Task: estimate the DFT-PBEsol result for Au2In3Ni6Pd (P3m1, #156).
Answer: mass per unit volume 11.59 g cm⁻³, mean nearest-neighbour (NN) spacing 2.515 Å, lattice parameter a 4.250 Å, c 10.96 Å and average distance from the Au site to its 14 nearest neighbors 2.905 Å

Q: What does DFT-r2SCAN give for Ga2NSb (P3m1, #156) (P = 5 GPa)?
A: The mass per unit volume is 6.483 g cm⁻³, the mean nearest-neighbour (NN) spacing is 2.121 Å, the shortest N–neighbor distance in the first coordination shell is 1.916 Å, the maximum first-shell N–neighbour separation r_max is 1.969 Å and the volumetric change is -7.675 %.

Task: estimate the DFT-r2SCAN result for CdLi2S2Se2Si (Cc, #9).
Answer: mass per unit volume 3.532 g cm⁻³, mean nearest-neighbour (NN) spacing 2.297 Å, lattice parameter a 11.23 Å, lattice parameter b 7.939 Å, c 7.940 Å and angle between the a and c axes of the conventional cell 90.72 °

Task: estimate the r2SCAN+D3(BJ) result for CuGaSb (I4mm, #107).
Answer: mass per unit volume 7.589 g cm⁻³, mean nearest-neighbour (NN) spacing 2.696 Å, lattice parameter a 3.026 Å, c 12.18 Å and average distance from the Ga site to its 13 nearest neighbors 3.048 Å

Q: What does DFT-PBEsol give for Be2S2SeZn (C222, #21)?
A: The mass per unit volume is 4.093 g cm⁻³, the mean nearest-neighbour (NN) spacing is 2.199 Å, the lattice parameter a is 3.468 Å, the lattice parameter b is 6.484 Å, the c is 8.172 Å and the average distance from the Be site to its 2 nearest neighbors is 2.136 Å.

Q: What does DFT-r2SCAN give for C3NbTa2V (R3m, #160)?
A: The mass per unit volume is 10.91 g cm⁻³, the mean nearest-neighbour (NN) spacing is 2.155 Å, the lattice parameter a is 3.092 Å, the c is 29.90 Å and the average distance from the Nb site to its 3 nearest neighbors is 2.145 Å.

Task: estimate the DFT-r2SCAN result for F5Rb (I4_1/amd, #141).
Answer: mass per unit volume 3.097 g cm⁻³, mean nearest-neighbour (NN) spacing 1.897 Å, lattice parameter a 5.645 Å, c 12.15 Å and average distance from the Rb site to its 12 nearest neighbors 2.942 Å

Q: What does DFT-PBEsol give for FeIr2W (P4/mmm, #123)?
A: The mass per unit volume is 19.33 g cm⁻³, the mean nearest-neighbour (NN) spacing is 2.665 Å, the lattice parameter a is 3.769 Å, the c is 3.775 Å and the average distance from the W site to its 12 nearest neighbors is 2.666 Å.

Task: estimate the DFT-PBEsol result for O6Sb2Te (Cmce, #64).
Answer: mass per unit volume 6.542 g cm⁻³, mean nearest-neighbour (NN) spacing 1.991 Å, lattice parameter a 5.341 Å, lattice parameter b 16.95 Å, c 5.238 Å and average distance from the Sb site to its 5 nearest neighbors 2.264 Å

Q: What does DFT-r2SCAN give for Hg3Pt2Y3 (P-62m, #189)?
A: The mass per unit volume is 11.40 g cm⁻³, the mean nearest-neighbour (NN) spacing is 2.958 Å, the lattice parameter a is 7.643 Å, the c is 3.623 Å and the average distance from the Hg site to its 12 nearest neighbors is 3.260 Å.

Task: estimate the DFT-r2SCAN result for Ti3CoS6 (R3) (R3 order with 45% unlike pairs).
Answer: mass per unit volume 3.778 g cm⁻³, mean nearest-neighbour (NN) spacing 2.402 Å, lattice parameter a 5.937 Å and c 34.12 Å

Q: What does DFT-PBEsol give for ordered BeHgSe1.5Te0.5 (Cm, #8)?
A: The mass per unit volume is 6.819 g cm⁻³, the mean nearest-neighbour (NN) spacing is 2.387 Å, the lattice parameter a is 6.956 Å, the lattice parameter b is 4.017 Å, the c is 13.86 Å and the angle between the a and c axes of the conventional cell is 99.72 °.